First-principles data

| compound | symmetry | system | functional | remark | result |
|---|---|---|---|---|---|
| Ti2SnO6 | P-31m, trigonal | O vacancy (VO) | HSE06 hybrid DFT | further charges may be stable | charge-state transition level (2+/0) referenced to the VBM 2.77 eV; charge-state transition level (2+/0) under the CBM 0.70 eV |
| ordered In0.75Ga0.25P | P-43m, cubic | Ga-site Mg (MgGa) | HSE06 hybrid DFT | - | charge-state transition level (0/−) referenced to the VBM 0.05 eV; charge-state transition level (0/−) under the CBM 1.52 eV |